Calculated properties

1. CrF7Li4 (F-43m): PBE+U cell length a 8.374 Å
2. B2 FeTi: DFT (PBE) cell length a 2.954 Å, theoretical density 6.681 g/cm3, average nearest-neighbour interatomic distance 2.558 Å, minimum distance from Ti to its nearest neighbors 2.558 Å, longest Ti bond length in the first coordination shell 2.558 Å [experiment: a = 2.976 Å (bcc), density 6.5 g/cm³ (298 K, as-cast)]